Simulation summary

ferroelectric orthorhombic HfO2, La_Hf–Al_Hf center
functional: r2SCAN meta-GGA
metastable transition level above valence band (-1/-2): 0.66 eV

monoclinic ZrO2 (P21/c), La_Zr–C_O center
functional: r2SCAN meta-GGA
remark: the host may rearrange around C_O–La_Zr(+5); C_O–La_Zr(+5) may not be converged
metastable transition level above valence band (+5/+4): 2.26 eV